| Compound | Case | Functional | Remark | Result |
|---|---|---|---|---|
| adsorbate-free GaN(11-20) | reaction Sc (adatom) + Ga (top layer) → Sc (top layer) + Ga (adatom) (an adatom's exchange into the top layer), 1.14 nm² cell | transition-state theory on rev-vdW-DF2//r2SCAN+rVV10 | not checked against measurements | lg(k/s⁻¹), intermediate → TS, at 700 °C 12.1; lg(k/s⁻¹), intermediate → TS, at 900 °C 12.2; lg(k/s⁻¹), intermediate → TS, at 1100 °C 12.2 |
| gaseous Co(NO) | name: nitrosylcobalt | B2GP-PLYP-D3(BJ)//ωB97X-D3(BJ) | not checked against measurements; a ground state's spin is unsure; lacks the spin-orbit correction; a species has a lower electronic state than the one used | vertical electron affinity 1.26 eV |